{"compound": "orthorhombic Pd₃Te₂(010)/rhombohedral NaTmS₂(101̄4) contact", "method": "r²SCAN+rVV10 with HSE06 band edges", "remark": "this method failed a lab check: a barrier's change between two metals on one substrate; 4f levels left out", "Schottky barrier height for electrons [eV]": 1.41, "Schottky barrier height for holes [eV]": 1.76}
{"compound": "GaN with an amorphous Zr₀.₈Zn₀.₂O₁.₈ overlayer", "method": "r²SCAN with hybrid band edges", "remark": "a learned potential made the glass; this method failed a lab check: barrier for electrons", "conduction band offset (insulator relative to the semiconductor) [eV]": 1.496}
{"compound": "W2B on Ga2AsSb(001)", "method": "r²SCAN with HSE06 band edges", "remark": "this method failed its lab check", "Schottky barrier height for electrons [eV]": 0.22, "Schottky barrier height for holes [eV]": 0.19}
{"compound": "ML ZrSe₃ contacted by Cu(100)", "method": "r²SCAN+rVV10 with HSE06 band edges", "remark": "the sheet didn't stay whole; this method failed a lab check: a barrier's change between two contacts, against spectra", "Schottky barrier height for electrons [eV]": 0.177, "Schottky barrier height for holes [eV]": 1.047}
{"compound": "BaF₂(111) with a RuAl(110) overlayer", "method": "r²SCAN+rVV10 with HSE06 band edges", "Schottky barrier height for electrons [eV]": 2.75}
{"compound": "NiBi2 on 6H-SiC(0001)", "method": "r²SCAN with HSE06 band edges", "remark": "this method failed its lab check", "Schottky barrier height for electrons [eV]": 1.08, "Schottky barrier height for holes [eV]": 1.83}
{"compound": "face-centered cubic Ag(111)/tetragonal TeO₂(101) contact", "method": "r²SCAN+rVV10 with HSE06 band edges", "remark": "this method failed a lab check: a barrier's change between two metals on one substrate", "Schottky barrier height for electrons [eV]": 1.25, "Schottky barrier height for holes [eV]": 2.87}
{"compound": "Yb on AlAs(110)", "method": "r²SCAN with HSE06 band edges", "remark": "this method failed a lab check: a barrier's change between two contacts on one III–V crystal; this method failed a lab check: a barrier's change between two nitrides or other such compounds on Si or Ge", "Schottky barrier height for electrons [eV]": 0.52, "Schottky barrier height for holes [eV]": 1.47}
{"compound": "full-Heusler Co₂MnAl(100)/orthorhombic AlO₂H(100) contact", "method": "r²SCAN+rVV10 with HSE06 band edges", "remark": "this method failed a lab check: a barrier's change between two metals on one substrate", "Schottky barrier height for electrons [eV]": 2.86, "Schottky barrier height for holes [eV]": 5.00}
{"compound": "Pd₅In₃–BP(001) interface", "method": "r²SCAN with HSE06 band edges", "remark": "this method failed its lab check", "Schottky barrier height for electrons [eV]": 1.40, "Schottky barrier height for holes [eV]": 0.55}
{"compound": "cubic BaNbO₃(100)/rhombohedral CdCN₂(011̄2) contact", "method": "r²SCAN+rVV10 with HSE06 band edges", "remark": "this method failed a lab check: a barrier's change between two metals on one substrate", "Schottky barrier height for electrons [eV]": 0.71, "Schottky barrier height for holes [eV]": 2.89}
{"compound": "Cu3Au(111) on GaN(11−20) (wurtzite structure)", "method": "r²SCAN+rVV10 with HSE06 band edges", "Schottky barrier height for electrons [eV]": 1.46}
{"compound": "baddeleyite-structured ZrO₂(1̄11) with a Cd(0001) overlayer", "method": "r²SCAN+rVV10 with HSE06 band edges", "Schottky barrier height for electrons [eV]": 1.07}
{"compound": "ScPd₃–AlN(0001) interface", "method": "r²SCAN with HSE06 band edges", "remark": "this method failed its lab check", "Schottky barrier height for electrons [eV]": 2.87, "Schottky barrier height for holes [eV]": 2.74}
{"compound": "fcc Cu(110)/cubic InP(110) contact", "method": "r²SCAN+rVV10 with HSE06 band edges", "remark": "this method failed a lab check: a barrier's change between two metals on one substrate", "Schottky barrier height for electrons [eV]": 0.45, "Schottky barrier height for holes [eV]": 0.93, "measured": "Cu on InP: Schottky barrier for electrons 0.46 eV ((110) face, 300 K, n-type, chemically etched surface, I-V), Schottky barrier for holes 0.85 eV ((110) face, 300 K, p-type, chemically etched surface, I-V)"}
{"compound": "tetragonal TiSb₂(101)/skutterudite CoSb₃(110) contact", "method": "r²SCAN+rVV10 with HSE06 band edges", "remark": "this method failed a lab check: a barrier's change between two metals on one substrate", "Schottky barrier height for electrons [eV]": 0.68, "Schottky barrier height for holes [eV]": 0.12}